compound & space group & functional & result \\
\hline
La$_3$RuPt & No. 62 & r2SCAN & field gradient Vzz (Ru) -9.49 ×10²¹ V/m²; field gradient's asymmetry (Ru) 0.93; quadrupole coupling size (Ru) 106 MHz; highest NQR line (Ru) 28.2 MHz \\
cubic perovskite RbYbF$_3$ & - & r2SCAN & electrons per atom (filled shells, Rb 4p) 5.9; band centre from the Fermi level (filled shells, Rb 4p) -14.63 eV; electrons per atom (filled shells, Yb 5d) 0.7; band centre from the Fermi level (filled shells, Yb 5d) -8.61 eV; electrons per atom (filled shells, Yb 4f) 13.8; band centre from the Fermi level (filled shells, Yb 4f) -0.19 eV \\
Rb$_4$Ag$_3$F$_{10}$ & No. 139 & r2SCAN & mean Bader charge (Rb) 0.91 e; mean Bader charge (Ag) 1.21 e; mean Bader charge (F) -0.73 e \\
Ba$_2$CoInO$_5$ & No. 4 & r2SCAN+U & bulk over shear modulus 2.34; longitudinal sound speed 4.44 km/s; transverse sound speed 2.32 km/s; mean sound speed 2.59 km/s; Debye temperature 308 K; minimum lattice thermal conductivity 0.80 W/(m K) \\
ZrPdSi$_3$ & No. 10 & r2SCAN & states at the Fermi level per eV per atom of its element (Zr 4d) 0.49; states at the Fermi level per eV per atom of its element (Pd 4d) 0.092; states at the Fermi level per eV per atom of its element (Si 3p) 0.13 \\
NiGa$_2$S$_4$ & No. 164 & r2SCAN+rVV10 & field gradient Vzz (Ni) 1.68 ×10²¹ V/m²; field gradient's asymmetry (Ni) 0.29; quadrupole coupling size (Ni) 6.60 MHz; highest NQR line (Ni) 3.35 MHz; field gradient Vzz (Ga) -7.04 ×10²¹ V/m²; field gradient's asymmetry (Ga) 0.02 \\
CsMnSbCl$_6$ & No. 149 & r2SCAN+U+rVV10 & sizes of spin moments (with spin-orbit coupling, Mn) 4.50 μB; net spin moment (with spin-orbit coupling) 5.00 μB per formula unit \\
FrGaP & Immm & r2SCAN+rVV10 & wavelength (dip in reflectance) 740 nm; reflectance (dip in reflectance) 20 % \\
ScMg$_2$Pd$_9$ & No. 123 & r2SCAN & mean interband ε2 from 800 to 2500 nm 25 \\
CePt$_3$B & No. 99 & r2SCAN & nearest neighbours (Pt–B) 2.11 Å; nearest neighbours (Ce–Pt) 2.90 Å \\
Pd$_3$Ag$_2$Au$_4$ & No. 12 & r2SCAN & reflectance (450 nm) 51 %; reflectance (550 nm) 56 %; reflectance (633 nm) 60 %; reflectance (650 nm) 61 % \\
Sr$_2$AuIn & No. 11 & r2SCAN & mean Bader basin volume (Sr) 23.0 Å³; mean Bader basin volume (Au) 41.5 Å³; mean Bader basin volume (In) 44.6 Å³ \\
Ba5Pd2Ag & I4/mcm & r2SCAN & mean Bader charge (Ba) 0.94 e; mean Bader charge (Pd) -1.51 e; mean Bader charge (Ag) -1.66 e \\
FeNi$_2$B & No. 62 & r2SCAN & resistivity times mean free path along worst axis 19.7 ×10⁻¹⁶ Ω m²; spin polarisation of current 58 % \\
K$_2$TlMoCl$_8$ & No. 10 & r2SCAN+U+rVV10 shifted to the HSE06 gap & calculated onset above band gap 0.09 eV; onset of direct absorption at 10 per μm 2.52 eV; direct absorption at 589 nm 1.1 per μm; efficiency of an ideal solar cell 0.5 μm thick by direct absorption 14.5 % \\
CsTlIn$_2$Br$_8$ & No. 82 & r2SCAN+rVV10 & electrons per atom (filled shells, Cs 5p) 6.0; band centre from the valence band top (filled shells, Cs 5p) -6.23 eV; electrons per atom (filled shells, Tl 6s) 2.0; band centre from the valence band top (filled shells, Tl 6s) -2.93 eV; electrons per atom (filled shells, Tl 6p) 0.7; electrons per atom (filled shells, In 5s) 0.9 \\